DFT results

## I4/mcm AgAuF4(112) on P21/m PbTi3O7(001)
r2SCAN+rVV10 results
W_sep: 0.847 J/m^2
shortest distance across the interface: 2.18 angstrom
dipole-induced potential shift at the interface: 0.215 eV

## Fm-3m Pd(100)/F-43m HfPdSn(100) Schottky contact
r2SCAN+rVV10 with HSE06 band edges results
remark: this method failed a lab check: a barrier's change between two metals on one substrate
Schottky barrier Φn: 0.345 eV
Schottky barrier Φp: 0.236 eV

## P6222 NbSi2(10-10)/I-42d CuGaSe2(110) Schottky contact
r2SCAN+rVV10 with HSE06 band edges results
remark: this method failed a lab check: a barrier's change between two metals on one substrate
Schottky barrier Φn: 0.438 eV
Schottky barrier Φp: 0.926 eV

## C2/m TaAs2(100)/C2/c Ta2O5(110) Schottky contact, lattice match 2
r2SCAN+rVV10 with HSE06 band edges results
remark: this method failed a lab check: a barrier's change between two metals on one substrate
Schottky barrier Φn: 1.62 eV
Schottky barrier Φp: 3.07 eV

## P21/c La2Si2O7(011)/P-4m2 AlInP2(112) [zincblende (110)] interface
r2SCAN+rVV10 results
W_sep: 0.959 J/m^2
shortest distance across the interface: 1.82 angstrom
dipole-induced potential shift at the interface: -1.58 eV

## I4/mcm W5Si3(110)/P42/nmc Nb4O5(100) interface
r2SCAN+rVV10 results
W_sep: 3.93 J/m^2
shortest distance across the interface: 2.08 angstrom
contact potential difference (CPD): 0.764 eV

## R-3m BaTiF6(01-12)/Pbcn MgNb2O6(010) interface
r2SCAN+rVV10 results
W_sep: 0.801 J/m^2
shortest distance across the interface: 2.04 angstrom
dipole-induced potential shift at the interface: -0.331 eV

## Fm-3m Pt(111)/Pnma CaH2(100) Schottky contact
r2SCAN+rVV10 with HSE06 band edges results
remark: this method failed a lab check: a barrier's change between two metals on one substrate
Schottky barrier Φn: 1.73 eV
Schottky barrier Φp: 2.40 eV

## Nb4V2Si5 (Ibam)
r²SCAN results
bulk modulus K: 204 GPa

## P-3m1 CaMg2Bi2(0001) on C2/c Ta2O5(100)
r2SCAN+rVV10 with HSE06 band edges results
valence band step from Ta2O5 to CaMg2Bi2: 5.01 eV
conduction band step from Ta2O5 to CaMg2Bi2: 0.890 eV

## In0.1875Al0.125Ga0.6875As/GaAs0.8125P0.1875 interface, (001) orientation, at the in-plane lattice constant of GaAs
HSE06 with spin–orbit coupling results
conduction band step from In0.1875Al0.125Ga0.6875As to GaAs0.8125P0.1875: 0.157 eV
valence band step from GaAs0.8125P0.1875 to In0.1875Al0.125Ga0.6875As: 0.0731 eV
calculated bandgap of In0.1875Al0.125Ga0.6875As: 1.23 eV
calculated bandgap of GaAs0.8125P0.1875: 1.46 eV

## P63/m Nb3S4(10-10)/I4/mcm Co2B(101) interface
r2SCAN+rVV10 results
W_sep: 2.09 J/m^2
shortest distance across the interface: 2.28 angstrom
contact potential difference (CPD): -0.954 eV

## Fm-3m BaO(100) on Pmc21 AlInN2(100) [wurtzite (11-20)]
r2SCAN+rVV10 results
W_sep: 2.04 J/m^2
shortest distance across the interface: 1.87 angstrom
dipole-induced potential shift at the interface: -4.39 eV

## P63/mmc Zr2N2S(0001)/I41/amd GdVO4(100) interface
r2SCAN+rVV10 results
W_sep: 1.08 J/m^2
shortest distance across the interface: 2.13 angstrom
dipole-induced potential shift at the interface: 0.162 eV

## AgNbO3/LaScO3 interface, (001) orientation, at the in-plane lattice constant of PbHf0.75Ge0.25O3
a dielectric-dependent hybrid with spin–orbit coupling results
valence band step from LaScO3 to AgNbO3: 0.892 eV
calculated bandgap of AgNbO3: 2.20 eV
calculated bandgap of LaScO3: 6.18 eV

## Pnma MoGe2(001) on Im-3m W(100), fit 3
r2SCAN+rVV10 results
W_sep: 5.52 J/m^2
shortest distance across the interface: 2.50 angstrom
contact potential difference (CPD): -0.124 eV

## Cmce KO(010)/I4/mmm Ca4Sb2O(001) interface
r2SCAN+rVV10 results
W_sep: 1.02 J/m^2
shortest distance across the interface: 2.24 angstrom
dipole-induced potential shift at the interface: -2.45 eV

## Cmcm HfGe2(001) on C2/c Nb2O5(100)
r2SCAN+rVV10 results
shortest distance across the interface: 2.00 angstrom
dipole-induced potential shift at the interface: -0.762 eV

## P-3m1 Pr2O3(0001)/I-42d CuInS2(101) interface
r2SCAN+rVV10 with HSE06 band edges results
remark: 4f levels left out
valence band step from CuInS2 to Pr2O3: -1.63 eV
conduction band step from CuInS2 to Pr2O3: 2.38 eV

## R-3m PdCoO2(0001) on Pnma PbBi2S4(001), fit 2
r2SCAN+rVV10 results
shortest distance across the interface: 2.23 angstrom
dipole-induced potential shift at the interface: 0.0577 eV

## P63/mmc K3P(10-10)/Fd-3m MgAl2O4(111) interface
r2SCAN+rVV10 with HSE06 band edges results
valence band step from MgAl2O4 to K3P: 3.41 eV
conduction band step from MgAl2O4 to K3P: -2.99 eV

## In0.125Al0.25Ga0.625As/GaAs0.625Sb0.375 interface, (110) orientation, at the in-plane lattice constant of GaAs0.625Sb0.375
HSE06 with spin–orbit coupling results
conduction band step from In0.125Al0.25Ga0.625As to GaAs0.625Sb0.375: 0.106 eV
valence band step from GaAs0.625Sb0.375 to In0.125Al0.25Ga0.625As: -0.422 eV
calculated bandgap of In0.125Al0.25Ga0.625As: 1.07 eV
calculated bandgap of GaAs0.625Sb0.375: 0.757 eV

## R-3m NaHoS2(0001)/Cmcm AgCuS(100) interface, lattice match 3
r2SCAN+rVV10 results
W_sep: 0.535 J/m^2
shortest distance across the interface: 2.60 angstrom
dipole-induced potential shift at the interface: -2.23 eV

## Pm-3m PrHg(100)/Fm-3m BaF2(111) interface, lattice match 3
r2SCAN+rVV10 results
shortest distance across the interface: 2.42 angstrom
dipole-induced potential shift at the interface: 1.87 eV